At the r2SCAN level, C_i in ZrHfO4 (space group P-1) (ordered alloy) shows a d_NN(C–O) at q = +4 of 1.28 angstrom and a d_NN(C–O) at q = +1 of 1.41 angstrom.